Calculated properties

r2SCAN+rVV10 run on bare Cu₂O(111) surface, Cl atom (bonded to Cu of the surface) of reacted HCl (split into Cl (on Cu) and H (on O)), surface coverage 0.81 nm⁻² (remark: another termination may be more stable; the surface is metastable, as it has a lower form; includes a rearrangement of the slab; other products may be lower) finished: Cl–Cu(surf) bond length = 2.10 Å, z − z(top heavy atom of the adsorbate-free surface) = 1.4 Å